DFT results

DFT-r2SCAN predicts that interstitial Li diffusion in low quartz (O2Si) (path: the lowest for long-range travel along one line, charge +1) (remark: not checked against measurements) has a lowest principal value of the migration dipole tensor, P_saddle − ⟨P_ground⟩ with the ground state averaged over its orientations (positive when it dilates the lattice) of -1.1 eV, a middle principal value of the elastic dipole difference between the transition state and the orientational average of the ground state, positive for expansion of -0.7 eV and a highest principal value of the activation elastic dipole tensor (saddle point minus orientation-averaged ground state, positive for expansion) of 1.5 eV. r2SCAN-D4//ωB97X-D3(BJ) gives F-atom loss on electron ionization of gaseous TiF4(NH3) (products: TiF3(NH3)⁺ + F + 2 e⁻) (remark: not checked against measurements) a 0 K thermochemical limit for the reaction of 12.65 eV. CCSD(T)//ωB97X-D3(BJ) gives gaseous OsS2 (name: osmium disulfide) (remark: not checked against measurements) an IP_vert of 8.63 eV and an AEA of 2.93 eV. transition-state theory on HSE06-D3(BJ)//r2SCAN+rVV10 with a CCSD(T) cluster correction gives the etch step (*Si)2CF2 + HF(g) → (*Si)CHF2 + *SiF (HF breaking the C-Si back bond; once the site has reacted with 1 F2; C in place of the reacting Si atom) on Si(100)-(2×1), with one F on each dimer atom (1.18 nm² cell) (remark: r2SCAN+rVV10 missed its lab check on barriers) a log10 of the reaction rate per free site in s⁻¹ from the gas phase at 1 Torr and 25 °C of -32.7, a log10 of the reaction rate per free site in s⁻¹ from the gas phase at 1 Torr and 250 °C of -17.4, a log10 of the reaction rate per free site in s⁻¹ from the gas phase at 1 Torr and 600 °C of -9.1, a log base 10 of the per-second reaction rate constant of the adsorbed species at 25 °C of -26.4 and a log base 10 of the per-second reaction rate constant of the adsorbed species at 250 °C of -9.8. CCSD(T)//ωB97X-D3(BJ) gives the protonolysis reaction MoCl4(g) + N2H4(g) → Mo(NH2NH)Cl3(g) + HCl(g) (remark: the same calculation in ωB97M-V missed its lab check on activation energies; the saddle lies below the separated products; its basis overbinds saddles with such heavy atoms, so the barrier is probably too low) an activation enthalpy at 298 K relative to the separated reactants on the triplet surface of -32.2 kJ/mol. DFT-r2SCAN gives a Fe interstitial in β-N4Si3 (total magnetic moment 2 μB for q = 0 and 3 μB for q = -1, metastable configuration at q = -1) (remark: this method missed its lab check) a (0/-1) level relative to the valence band maximum of 4.66 eV and a (0/-1) level's depth below the conduction band minimum of 0.33 eV. CCSD(T)//ωB97X-D3(BJ) predicts that vapor-phase AlH(OH2) splitting into neutral AlH and H2O fragments (remark: not checked against measurements; a structure keeps a stray imaginary mode) has a BDE at 0 K of 0.37 eV. PBE0-D3(BJ) gives the gas-phase reaction La(NEt2)3 + NH3 → La(NH2)(NEt2)2 + HNEt2 (remark: not checked against measurements) a heat of reaction at 298 K (ΔH, negative if exothermic) of 6.5 kJ/mol and a reaction entropy at a temperature of 298 K and a pressure of 1 bar of 46 J/(mol K). DFT-r2SCAN predicts that an O atom (bonded to 2 Ga and 1 Zn; 3.55 Å from the defect) at an O vacancy (charge 0; the missing O was bonded to 1 In and 2 Ga; nearest metals Ga at 1.6 Å, Ga at 1.6 Å, In at 2.7 Å, Ga at 3.2 Å and Zn at 3.3 Å) in amorphous In-Ga-Zn oxide (In:Ga:Zn = 2:1:2) (remark: such values missed their lab check; a learned potential made the glass) has a nuclear quadrupole coupling constant C_Q of ¹⁷O of 4.54 MHz and an electric field gradient asymmetry parameter of 0.53. HSE06 on r2SCAN+rVV10 geometries predicts that monolayer H-WTe2 on a polar monolayer of α-In2Se3 (2×2 on √3×√3 cells, rotated by 30°, the polar layer strained to fit, the polar layer's dipole towards H-WTe2, which lies on its fourfold side) (remark: not checked against measurements) has a calculated bandgap energy of 1.00 eV. harmonic transition-state theory on RPBE//rev-vdW-DF2 predicts that the reaction Ru(chd)(CO)2* → Ru(chd)(CO)* + CO* on Ru(10-15) (chd: 1,3-cyclohexadiene) has a log₁₀ of the forward rate constant kf (s⁻¹) at 200 °C of 12.8, a log₁₀ of the forward rate constant kf (s⁻¹) at 300 °C of 12.7, a log₁₀ of the forward rate constant kf (s⁻¹) at 400 °C of 12.7 and a log10(k_rev/s⁻¹) at 300 °C, per site at unit coverages of 13.1. r2SCAN+rVV10//rev-vdW-DF2 gives SiHF3 on the Ni/Si-terminated NiSi(010) surface (b < a < c setting) (remark: the same calculation in rev-vdW-DF2 missed its lab check on binding energies; some starts fell apart, so it may be short-lived) an adsorption free energy in the harmonic approximation at 200 °C and 10 Pa of 0.58 eV, an adsorption free energy in the harmonic approximation at 300 °C and 10 Pa of 0.82 eV and an adsorption free energy in the harmonic approximation at 400 °C and 10 Pa of 1.05 eV. r2SCAN+rVV10 gives rock-salt GaN doped with 37.5 at.% Sc (cation basis) (stress-free, Ga30Sc18N48 SQS supercell, one configuration) (remark: this method missed its lab check) an energy relative to the wurtzite-type (B4) structure of 295.9 meV per formula unit. r2SCAN ΔSCF on r2SCAN+rVV10 geometries gives a surface F atom (bonded to Hf, and to Al of the adsorbate; 0.1 Å above the adsorbate-free surface's top heavy atom; one of 2 alike) beside reacted AlMe3 (split into CH3Al (on F) and C2H6 (with no bond to the surface)) on fluorinated monoclinic HfO2(-111), with 18.3 F per nm² (coverage 0.76 per nm²) (remark: its lab check passed, but had no case like this; the surface is metastable, as it has a lower form; other products may be lower) a F 1s binding energy (referenced to the vacuum level of the adsorbate-free surface, calibrated to one measured line) of 693.94 eV. RPBE gives Cu(100)-supported Ir5 cluster (putative global minimum, unreacted with the surface) (remark: the same calculation in r2SCAN+rVV10 missed its lab check; a larger cell may hold a lower, longer shape; rests on an intact structure that is metastable against reacting with the surface) a ΔE of fission into supported clusters of size 3 and 2 of 1.30 eV. LAK on r2SCAN geometries predicts that an H atom (neighbours Ga at 1.70 Å (which has 5 O), Zn at 1.79 Å (3 O); nearest O at 2.60 and 2.60 Å) at interstitial H (charge -1; as H on metal; nearest metals Ga at 1.7 Å, Zn at 1.8 Å, Ga at 2.9 Å, Zn at 2.9 Å and Ga at 3.2 Å) in a-InGaZnO4 (remark: such values missed their lab check, which had only other elements; a learned potential made the glass; usually not the lowest form at this charge) has a quadrupolar coupling C_Q(²H) of 0.063 MHz and an electric field gradient asymmetry parameter of 0.22. PBE0-D3(BJ)/SMD//B3LYP-D4 gives aqueous Si-Si bond oxidation by H2O2 with added NH3 in the Si(SiH3)F2-SiH3 cluster used to model silicon (stepwise oxidation mechanism, with 3 additional explicit waters, etchant as a preformed complex at 1 M) (remark: this method missed its lab check; the change with temperature is unreliable) a log₁₀(k_TST/s⁻¹) per bond (80 °C, [preassociated etchant] = 1 M) of 7.7. r2SCAN+rVV10 predicts that TaF5 on clean Ir(111) (adsorbed as the whole molecule, 0.98 per square nanometre) has a shortest bond length between an Ta atom of the adsorbate and an Ir atom of the surface of 2.72 angstrom, a shortest bond length between an F atom of the adsorbate and an Ir atom of the surface of 2.19 angstrom and a largest Ta-F bond length change, adsorbed minus free molecule of 0.169 angstrom. CCSD(T)//PBE0-D3(BJ) gives the gas-phase reaction BMe2(SiMe3) → BMe2 + SiMe3 (remark: not checked against measurements) a BDE_298 of 353.9 kJ/mol. harmonic transition-state theory on rev-vdW-DF2 predicts that the conversion of adsorbed MoO2I2 and adsorbed silicon into adsorbed MoO2I and adsorbed SiI on Mo(110) (remark: this method missed its lab check on barriers; a bond is so stretched that an adsorbate may be little more than its pieces) has a log10(k_rev/s⁻¹) at 300 °C, per site at unit coverages of 8.3. ωB97M(2)//PBE0-D3(BJ) predicts that the gas-phase reaction cyclo[C(C(CH2)(CH3))CHCHC(CH3)CHCH] → cyclo[C(C(CH2)(CH3))CHCHC(CH2)CHCH] + H (remark: not checked against measurements) has a ΔH_rxn at 298 K of 376.2 kJ/mol. rev-vdW-DF2//r2SCAN+rVV10 gives the reaction O-H* + MoCl5 → O-MoCl4* + HCl at a full inhibitor layer of bis(dimethylamino)dimethylsilane (bound by SiMe2(NMe2)2 + H* → SiC4H12N* + C2H7N; 1.8 per nm²) on a-Al2O3 with an OH site density of 7.2 sites/nm² (supercell area of 1.11 nm²) (remark: not checked against measurements; one patch of a glass that a learned potential made; the slab has a lower form) an energy of the adsorbed products relative to the separated reactants of -0.67 eV and an E(separated products) − E(separated reactants) of -0.80 eV. harmonic transition-state theory on rev-vdW-DF2 gives the reaction Sc(N(CH3)2)2* → Sc(N(CH3)2)* + N(CH3)2* on Al/Sc-terminated Al3Sc(111) (remark: this method missed its lab check on barriers) a log₁₀ of the forward rate constant kf (s⁻¹) at 200 °C of 2.8, a log₁₀ of the forward rate constant kf (s⁻¹) at 300 °C of 4.8, a log₁₀ of the forward rate constant kf (s⁻¹) at 400 °C of 6.1 and a log10(k_rev/s⁻¹) at 300 °C, per site at unit coverages of 10.5. HISS gives H at an interstitial site in amorphous Ga-Zn oxide (Ga:Zn = 5:1 at. ratio) (S5 (174-atom structural model)) (remark: a learned potential made the glass; not checked against measurements) a thermodynamic transition level (+1/-1) below EC (most favorable site per charge state, only hydride configurations at q = -1) of 0.32 eV and a (+1/-1) charge transition level below the conduction band minimum, between the most stable site of each charge state of 0.35 eV. ωB97M-V//ωB97X-D3(BJ) gives the protonolysis reaction WOCl4(g) + CH3OH(g) → WO(CH3O)Cl3(g) + HCl(g) (remark: this method missed its lab check on activation energies) a ΔH‡ (298 K, singlet path, vs. separated reactants) of -7.3 kJ/mol. DFT-r2SCAN gives an O atom (bonded to 4 Zn; to 3 Zn without the defect; 3.29 Å from the defect) at an O vacancy holding one H (charge -1; as H on metal; the missing O was bonded to 4 Zn; nearest metals Zn at 1.6 Å, Zn at 1.8 Å, Zn at 1.9 Å, Zn at 2.1 Å and Zn at 2.9 Å) in amorphous Ga-Zn-O with Ga:Zn = 1:2 (remark: such values missed their lab check; a learned potential made the glass; it may ionize in a larger cell; metals trap two of the electrons, and in HSE06 such forms are almost never as stable as charge +1) a nuclear quadrupole coupling constant C_Q of ¹⁷O of -2.61 MHz and an electric field gradient asymmetry parameter of 0.86. scalar-relativistic ωB97M-V predicts that an isolated pair of neutral F atoms (lowest electronic state found, relative to the separate atoms) (remark: not checked against measurements) has an energy relative to the separated atoms at R = 1.3 Å of -1.469 eV. ωB97M-V/SMD//B3LYP-D4 gives Si(OSiH3)(OH)2–CH3 in an aqueous environment (before reaction begins at the bond denoted by the dash) a Wiberg bond order (WBO) of the silicon–carbon bond to the leaving group of 0.80, a charge of the central Si in Knizia's intrinsic atomic orbital scheme of 1.86 e, a partial charge on the leaving carbon from intrinsic atomic orbital analysis of -0.94 e, a HOMO energy of -10.980 eV and a LUMO level (possibly a diffuse orbital) of 0.730 eV. rev-vdW-DF2 gives AlH(CH3)Cl* → AlH(CH3)* + Cl* on the Al-terminated Al3Ti(110) surface (remark: this method puts whole depositions too far uphill) a reaction energy E_rxn, non-interacting separate adsorbates of 0.22 eV. LAK predicts that PdSb3Zr2 (P-4m2) (r2SCAN lattice parameters and atomic positions) has a ⟨vF⟩ of 6.03 ×10⁵ m/s. HSE06 on r2SCAN+rVV10 geometries gives t-ZrO2:Ba (P42/nmc) with 3.12% Ba on the cation sublattice and 1.56% charge-compensating V_O on the O sublattice (-3% biaxial strain relative to the polar phase's (001) plane, lowest-energy orientation for this phase, one Zr31BaO63 SQS cell) (remark: the same calculation in r2SCAN+rVV10 missed its lab check) an energy difference from the polar Pca2_1 film, E − E_film(Pca2_1) of 5.1 meV per formula unit. r2SCAN + spin-orbit coupling + Boltzmann transport with a constant mean free path gives As2Cu5 (Ibam) (after r2SCAN structural relaxation, unit cell with c < a < b) (remark: the same calculation in r2SCAN missed its lab check) a low-field Hall coefficient R0 for H ∥ a at T = 295 K of 1.16 ×10⁻¹⁰ m³/C, an ordinary low-field Hall coefficient RH for B ∥ b at 295 K (negative for electrons) of 0.904 ×10⁻¹⁰ m³/C, an ordinary Hall coefficient R0 in the low-field limit (T = 295 K, H ∥ c, negative for electrons) of 1.32 ×10⁻¹⁰ m³/C and an ordinary RH at 295 K (low-field limit, directional average, negative if electron-like) of 1.13 ×10⁻¹⁰ m³/C.